compound & system & functional & remark & energy difference between substitutional Zn and the most stable state of Zn there [eV] & E(Zn_Cu + V_Cu pair) − E(most stable Zn state there) [eV] \\
\hline
Zn diffusion along the coincidence interface of Cu(111) with bcc Ta(110) & matched at 14:10 surface cells, rotated by 10.2°, Ta strained by 3.1% and -2.7% & PBEsol & the same calculation in r2SCAN missed its lab check; an idealized interface & 0.00 & 0.53 \\